| crystal | case | method | remark | initial-state O 1s core-level binding energy shift relative to the O average in the defect-free film [eV] | defect-induced initial-state shift in the O 1s binding energy of the same atom [eV] |
|---|---|---|---|---|---|
| amorphous multicomponent oxide with In, Ga and Zn cations in a mole ratio of 1:2:1 | O atom (bonded to 1 In and 2 Ga; 2.84 Å from the defect) at an O vacancy holding one H (charge +1; as H on metal; the missing O was bonded to 2 Ga and 1 Zn; nearest metals Ga at 1.7 Å, Zn at 2.2 Å, Ga at 2.9 Å, Ga at 3.0 Å and Zn at 3.3 Å) | r2SCAN | not checked against measurements; a learned potential made the glass; includes a lasting rearrangement of the glass; without the cell's charged background, about 0.2 eV higher per unit of positive charge; with the core hole its sign may differ | 0.06 | 0.07 |
| non-crystalline In-Zn oxide of metal composition In:Zn = 2:1 | O atom (bonded to 3 In; to 2 In and 2 Zn without the defect; 3.66 Å from the defect) at interstitial H (charge -1; as a hydroxyl; nearest metals Zn at 2.4 Å, Zn at 2.5 Å, In at 2.7 Å, In at 2.8 Å and In at 3.0 Å) | r2SCAN | not checked against measurements; a learned potential made the glass; metals trap two of the electrons, and in HSE06 such forms are almost never as stable as charge +1; includes a lasting rearrangement of the glass; without the cell's charged background, about 0.2 eV higher per unit of positive charge; with the core hole its sign may differ | -0.67 | -0.58 |